Computed values

## polar orthorhombic HfO2 in Pca21, Y_Hf–C_O, charge-state-specific ground-state geometry
DD-r2SCAN results
remark: its two charges lie on unlike sites or axes; not checked against measurements
transition level above valence band (+1/0): 3.50 eV
pressure coefficient of the transition level's height above the valence band (+1/0): -7 meV/GPa
pressure coefficient of the transition level's depth below the conduction band (+1/0): 19 meV/GPa

## chd adsorbed on Ru(0001) precovered with 1.3 dmpd per nm², 1.59 nm² cell, chd: 1,3-cyclohexadiene, dmpd: 2,4-dimethylpentadienyl
rev-vdW-DF2 results
net Bader charge on the adsorbate: -0.42 e
work function change on adsorption: -0.33 eV
highest harmonic wavenumber of the adsorbate: 3044 cm-1

## BN in F-43m, cleavage on the (100) plane, split across an interplanar gap of 0.90 Å, exposing boron on one face and nitrogen on the opposite face
r²SCAN results
density of broken bonds: 30.7 per nm²
longitudinal elastic stiffness along the plane's normal: 823 GPa

## BAs in F-43m, uniaxial tension along [111] superimposed on a constant hydrostatic pressure of 4 GPa, other stress components relaxed, stress and strain relative to the hydrostatic state
r²SCAN results
stiffness of the softest long-wavelength acoustic wave (at 15% tensile strain): 27.4 GPa

## zinc-blende SiGe in F-43m, Fe_Si center, an ordered alloy, charge -2, spin 2, about Td symmetry, nucleus: Ge with 4 Si at 2.39 to 2.40 Å, 9.92 Å from the atom with the most spin, mean of 12 alike
r2SCAN on HSE06 geometries results
net spin on the atom (in its Voronoi cell): 0.002 electrons

## rutile (TiO2), Co_Ti center, charge +1, spin 1, about C1 symmetry, nucleus: O with 3 Ti at 1.93 to 1.98 Å, 2.81 Å from the atom with the most spin
HSE results
remark: this charge is never the stable one
isotropic ¹⁷O hyperfine coupling a: -1.83 MHz
axial ¹⁷O hyperfine coupling b (A∥ = a + 2b): -1.67 MHz
quadrupole coupling eQVzz/h of ¹⁷O: 1.89 MHz
field-gradient asymmetry η: 0.62
net spin on the atom (in its Voronoi cell): 0.017 electrons
net s spin on the atom (in its PAW sphere): 0.001 electrons

## Ge-I, C_Ge–C_Ge, spin magnetic moments of 1 and 0 μB in charge states -1 and -2, respectively
r²SCAN results
remark: the spin is unsure; the pair isn't bound at some charges; one charge would lose its carrier to a band; such barriers missed their lab check, and real ones can be far lower
classical capture barrier from the configuration-coordinate curves (electron capture at charge -1): 0.04 eV
Marcus capture barrier (electron capture at charge -1): 0.04 eV
Marcus capture barrier (hole capture at charge -2): 0.44 eV

## the gas-phase oxidative addition RuH2(PF3)3 + CH3CH2I → RuH2(C2H5)I(PF3)3
r2SCAN-D4//ωB97X-D3(BJ) results
remark: the same calculation in ωB97M-V missed its lab check on transition metals' reaction enthalpies; a species has a lower, rearranged form
reaction enthalpy at 298 K: -60.8 kJ/mol

## cubic ZnS (F-43m) with Al on 1.56% of the Zn sites (4.0×10²⁰ cm⁻³), periodic array of neutral dopants, at the undoped r2SCAN lattice, no spin-orbit coupling
r²SCAN results
remark: not checked against measurements
band velocity relative to the undoped band's (corrected for the array's band folding, at the Fermi surface): 1
spectral weight kept by the unfolded band (at the Fermi surface): 98 %
share of the band on Al (at the Fermi surface): 1.1 %
share of the band on the replaced atom before doping (at the Fermi surface): 0.7 %

## a-In-Zn-O (cation ratio In:Zn = 5:1), In atom (bonded to 6 O; 3.55 Å from the defect) at an O vacancy holding one H (charge +1; as H on metal; the missing O was bonded to 3 In; nearest metals In at 2.0 Å, In at 2.0 Å, In at 2.2 Å, Zn at 3.3 Å and In at 3.6 Å)
r²SCAN results
remark: such values missed their lab check, which had only other elements; a learned potential made the glass
quadrupole coupling C_Q of ¹¹⁵In: -282 MHz
field-gradient asymmetry η: 0.83

## a-In-Zn-O (cation ratio In:Zn = 2:1), O atom (bonded to 3 In and 1 Zn; 2.71 Å from the defect) at an O vacancy holding one H (charge -1; as H on metal; the missing O was bonded to 2 In and 2 Zn; nearest metals Zn at 2.1 Å, Zn at 2.2 Å, In at 2.5 Å, In at 2.5 Å and In at 3.2 Å)
r²SCAN results
remark: such values missed their lab check; a learned potential made the glass; the structure isn't a minimum in HSE06; it may ionize in a larger cell; metals trap two of the electrons, and in HSE06 such forms are almost never as stable as charge +1; includes a lasting rearrangement of the glass
quadrupole coupling C_Q of ¹⁷O: -1.84 MHz
field-gradient asymmetry η: 0.82

## amorphous In-Ga-Zn oxide (In:Ga:Zn = 2:1:2), Zn atom (bonded to 4 O at 1.92 to 2.03 Å), defect-free, quenched sample 6
r2SCAN with semicore states results
remark: such values missed their lab check; a learned potential made the glass
quadrupole coupling C_Q of ⁶⁷Zn: -18.7 MHz

## gaseous SnH3(NHMe), name: trihydrido(methylamido)tin
binary-encounter-Bethe (BEB) theory on G0W0 levels//ωB97X-D3(BJ) results
remark: this method missed its lab check
peak total electron-impact ionization cross section: 11.1 Å²

## tetragonal Hf0.5Zr0.5O2 (P42/nmc) with cation sites 6.25% occupied by La and O sites 1.56% vacant for compensation and 1.56% vacant uncompensated, stress-free, Hf15Zr15La2O62 SQS supercell, one configuration
GGA-PBEsol results
remark: the same calculation in r2SCAN+rVV10 missed its lab check; the tetragonal cell is distorted, and is tetragonal only on average
energy relative to the polar Pca21 phase: 9.4 meV per formula unit

## a-In–Ga–Zn–O with cation ratio In:Ga:Zn = 1:2:1, Ga atom (bonded to 4 O; 3.10 Å from the defect) at an O vacancy (charge +2; the missing O was bonded to 2 Ga and 1 Zn; nearest metals Ga at 2.5 Å, Zn at 2.7 Å, Ga at 2.7 Å, Ga at 2.9 Å and Ga at 3.1 Å)
r²SCAN results
remark: not checked against measurements; a learned potential made the glass; without the cell's charged background, about 0.2 eV higher per unit of positive charge; with the core hole its sign may differ
initial-state Ga 1s binding-energy shift (relative to its element's mean in the defect-free film): 0.00 eV
initial-state Ga 1s binding-energy shift (relative to the same atom without the defect): 0.19 eV

## Rh(MeCp) adsorbed on Rh(211) precovered with 5.6 O per nm², surface cell area 1.07 nm²
RPBE//rev-vdW-DF2 results
remark: the same calculation in rev-vdW-DF2 missed its lab check on clean surfaces; the search may have missed a lower arrangement of the layer
formation energy (against Rh(s), CH4(g) and H2(g)): 6.79 eV

## adsorbate-free α-Al2O3(1-102), ordered monolayer of the phosphonic acid C10H6F17O3P (R-PO(OH)2 → RPO3H* + H*, R = 1H,1H,2H,2H-perfluorodecyl, H* on a surface anion), areal density 2.74 nm⁻², 2-molecule supercell
rev-vdW-DF2 results
remark: protons moved, so the layer isn't quite the equation's product
number of gauche bonds in the tails: 0 per cell
mean number of bonds to the surface: 2 per molecule
mean bond length from the molecule's O to the surface's Al: 1.83 Å

## adsorbate-free 4H-SiC(11-20) surface, C atom (bonded to H and 2 C, and to Si of the surface) of intact adsorbed pyridine, surface coverage 0.93 nm⁻²
HSE06 ΔSCF on r2SCAN+rVV10 geometries results
core-level C 1s binding energy (from the vacuum level of the adsorbate-free surface, calibrated to one measured line): 289.22 eV
core-level C 1s binding-energy shift (relative to the substrate's own line): 1.32 eV

## clean iridium (111) surface, ordered monolayer of the thiol C11H22S (R-SH → RS* + ½ H2, R = undec-10-enyl), areal density 4.49 nm⁻², 2-molecule supercell
rev-vdW-DF2 results
number of gauche bonds in the tails: 0 per cell
mean number of bonds to the surface: 2.5 per molecule
mean bond length from the molecule's S to the surface's Ir: 2.47 Å

## w-AlN, Y_Al–Sc_Al, charge 0, atom: Sc with 5 N at 2.03 to 2.82 Å, part of the defect
r2SCAN ΔSCF results
remark: such values missed their lab check, which had only other elements
core-level Sc 2p binding-energy shift (relative to Sc on Al's site at charge 0): -0.16 eV
initial-state part of the Sc 2p shift (relative to Sc on Al's site at charge 0): -0.13 eV
final-state (screening) part of the Sc 2p shift (relative to Sc on Al's site at charge 0): -0.03 eV

## amorphous In-Ga-Zn oxide (In:Ga:Zn = 1:1:2), Zn atom (bonded to 4 O; 3.99 Å from the defect) (the higher in coupling of 2 such) at interstitial H (charge -1; as H on metal; nearest metals Ga at 1.6 Å, In at 2.2 Å, Zn at 2.6 Å, Zn at 2.7 Å and Ga at 3.6 Å)
LAK on r2SCAN geometries results
remark: such values missed their lab check; a learned potential made the glass; usually not the lowest form at this charge; includes a lasting rearrangement of the glass; the sign means little, as η is near 1
quadrupole coupling C_Q of ⁶⁷Zn: -15.7 MHz

## diamond (C), B_C–Al_C, charge -1, spin 1/2, about C3v symmetry, nucleus: C with 4 C at 1.53 to 1.55 Å, 2.57 Å from the atom with the most spin, mean of 6 alike
PBEsol on HSE06 geometries results
isotropic ¹³C hyperfine coupling a: 3.14 MHz
axial ¹³C hyperfine coupling b (A∥ = a + 2b): 0.96 MHz
net spin on the atom (in its Voronoi cell): 0.005 electrons

## α-cristobalite SiO2(101) with a surface NH2 density of 4.9 nm⁻², C atom (in C6H18N3Zr; bonded to 3 H and N; one of 6 alike) of the adsorbed product of the step N-H* + Zr(NMe2)4 → N-Zr(NMe2)3* + HNMe2, surface coverage 0.61 nm⁻²
PBEsol ΔSCF on r2SCAN+rVV10 geometries results
remark: its lab check passed, but had no case like this; one of several forms of this termination; the surface is metastable, as it has a lower form; the product may have lower forms
core-level C 1s binding energy (from the vacuum level of the adsorbate-free surface, calibrated to one measured line): 289.70 eV

## HfO2:(La,Nb) in the polar Pca2₁ phase, on 6.25% and 6.25% of cation sites respectively, +2% biaxial strain relative to the polar phase's (001) plane, lowest-energy orientation for this phase, one Hf28La2Nb2O64 SQS cell
r2SCAN+rVV10 results
effective coordination number of La: 6.8
mean bond length of La: 2.385 Å
effective coordination number of Hf: 6.5
mean bond length of Hf: 2.138 Å
effective coordination number of Nb: 5.9
mean bond length of Nb: 2.033 Å